Simulation summary

With transition-state theory on rev-vdW-DF2//r2SCAN+rVV10, we obtain for the reaction Ru(tmm)(CO)3 → Ru(tmm)(CO)2* + CO* (Ru(tmm)(CO)3 = tricarbonyl(trimethylenemethane)ruthenium) at a full inhibitor layer of 1,3-diisopropylimidazol-2-ylidene (bound by IiPr → C9H15N2* + ½ H2; 1.9 per nm²) on bare Ru(0001) (1.57 nm² cell, gas at 10 Pa) (remark: not checked against measurements; a higher saddle may lie on the way; a spectator ligand has slipped on or left its metal; from a constrained structure, not a true saddle; the inhibitors move aside, over an unknown barrier; with estimated vibrations) a log10 of the rate constant of the reaction from the adsorbed state in s⁻¹ (250 °C) of -4.6.

Calculations on tricarbonyl(trimethylenemethane)ruthenium adsorbed on chlorinated monoclinic HfO2(-111), with 2.3 terminal Cl and 6.9 bridging Cl per nm² (1.31 nm² cell, gas at 10 Pa) with transition-state theory on rev-vdW-DF2//r2SCAN+rVV10 (remark: not checked against measurements; includes the strain of a crowded layer) yield a log10 of the equilibrium fractional coverage by the intact molecule, ignoring reactions (250 °C) of -9.6.

Calculations on the reaction N-H* + HfCp(NMe2)3 → N-Hf(C5H5)(NMe2)2* + HNMe2 (HfCp(NMe2)3 = (cyclopentadienyl)tris(dimethylamido)hafnium) on β-Si3N4(0001) with 6.0 Cl and 6.0 NH per nm² (1.50 nm² cell) with optB88-vdW//r2SCAN+rVV10 (remark: r2SCAN+rVV10 missed its lab check on barriers; a higher saddle may lie on the way; an unconfirmed saddle) yield an activation barrier (from the adsorbed state) of 3.35 eV and a transition-state energy (relative to the separated reactants) of 2.55 eV.

Calculations on MoCl5 adsorbed on α-cristobalite SiO2(101) with 4.9 Cl per nm² (1.63 nm² cell) with transition-state theory on optB88-vdW//r2SCAN+rVV10 (remark: not checked against measurements) yield a log10 of the rate constant of molecular desorption in s⁻¹ (150 °C) of 11.9 and a log10 of the rate constant of molecular desorption in s⁻¹ (250 °C) of 12.9.